First-principles data

We ran optB88-vdW//rev-vdW-DF2 on Al(C2H5)3Cl* + RuCl3* → Al(C2H5)2Cl* + Ru(C2H5)Cl3* on RuAl(110) (Al/Ru termination) (remark: this method puts whole depositions too far uphill; a bond is so stretched that an adsorbate may be little more than its pieces) and found that its ΔE of reaction with adsorbates at infinite separation is -1.67 eV.
We ran rev-vdW-DF2 on H2O* → OH* + H* on acac-precovered Ir(211) (1.6 acac/nm²) (1.82 nm² cell, acac: acetylacetonate) (remark: not checked against measurements; the layer rearranges into a lower form than its reference; the layer has a lower arrangement that the search missed; the search may have missed a lower arrangement of the layer) and found that its ΔE of reaction with adsorbates at infinite separation is -0.52 eV.
When the reaction Al(CH3CH(CH2)CH3)2* + CuCl* → Al(CH3CH(CH2)CH3)2Cl* + Cu* on Al/Cu-terminated η2-CuAl(001) (axes b < c < a) is calculated with RPBE//rev-vdW-DF2 (remark: this method puts whole depositions too far uphill), the ΔE of reaction with adsorbates at infinite separation is 0.12 eV.
We ran optB88-vdW//rev-vdW-DF2 on the reaction HfF4* + SiH3* → HfF3* + SiH3F* on HfSi(210) with Si termination (axis convention b < c < a) (remark: this method puts whole depositions too far uphill) and found that its ΔE of reaction with adsorbates at infinite separation is 0.71 eV.
We ran rev-vdW-DF2 on the reaction ScCl3* + SiH3* → ScCl2* + SiH3Cl* on Sc/Si-terminated ScSi(010) (axes c < a < b) (remark: this method puts whole depositions too far uphill) and found that its ΔE of reaction with adsorbates at infinite separation is 2.17 eV.
We ran RPBE//rev-vdW-DF2 on the Mo(NH)I2(ad) → Mo(HI)NI(ad) step on the Mo/N termination of β-Mo2N(001) (remark: this method puts whole depositions too far uphill; the program warned about an electronic state) and found that its ΔE of reaction with adsorbates at infinite separation is 2.34 eV.
When the NiSi(010) surface step CH2C(CH2)N(ad) → CH2C(CH)N(ad) + H(ad) (Ni/Si-terminated, cell edges b < a < c) is calculated with r2SCAN+rVV10//rev-vdW-DF2 (remark: not checked against measurements), the ΔE of reaction with adsorbates at infinite separation is 0.51 eV.
We ran rev-vdW-DF2 on the formation of C* and OH* from CH* and O* on the Rh(100) facet (remark: not checked against measurements) and found that its ΔE of reaction with adsorbates at infinite separation is -0.23 eV.
We ran r2SCAN+rVV10 on the reaction Hf-O + HBr → Hf-Br + H-O of one molecule with one Hf-O bond in glassy HfSiO4 (one bond chosen for product stability, 1.95 Å long, coordination 6 O at the attacked Hf and 2 Hf at the leaving O, angle at that O 107°) (remark: this method missed its lab check on reaction energies; a learned potential made the glass; other bonds change too; the search is unsure in glasses with a metal; the molecule splits at another bond first; the attacked bond doesn't fully break) and found that its energy of reaction from the separated gas molecule and glass, negative when energetically favored is -1.38 eV.
When the reaction Cu(acac)2* → Cu(CH3C(O)CHC(CH2)O)(acac)* + H* on Al/Cu-terminated θ-CuAl2(101) (acac: acetylacetonate) is calculated with optB88-vdW//rev-vdW-DF2 (remark: this method puts whole depositions too far uphill), the ΔE of reaction with adsorbates at infinite separation is 0.28 eV.